First-principles data

Compound & System & Functional & Remark & Arrhenius activation energy for molecular desorption (250 °C) [eV] & log10 of the rate constant for non-dissociative desorption in s⁻¹ at 150 °C & log10 of the rate constant for non-dissociative desorption in s⁻¹ at 250 °C & log10 of the rate constant for non-dissociative desorption in s⁻¹ at 350 °C \\
\hline
amorphous SiO2 with 4.1 OH per nm² & bis(ethylcyclopentadienyl)ruthenium adsorbed on a full inhibitor layer of (dimethylamino)dimethyl(octyl)silane (bound by SiMe2(nOct)(NMe2) + H* → SiC10H23* + C2H7N; 2.8 per nm²), less one molecule per cell,, 1.45 nm² cell & transition-state theory on rev-vdW-DF2//r²SCAN+rVV10 & not checked against measurements; a better pose may have been missed; one patch of a glass that a learned potential made; the reference layer relaxed to a lower form; the slab has a lower form; with estimated vibrations & 0.71 & 9.8 & 11.4 & 12.5 \\